First-principles data

Formula	Symmetry	lab value	Method	Result
PtNi3Al4	P4/mmm	-	DFT (PBEsol)	electronic density of states near the Fermi level (within about 0.2 eV) 0.396 states/eV per atom
zinc-blende GaP	-	band gap 2.24 eV (sphalerite, 298 K)	WC	calculated band gap 1.48 eV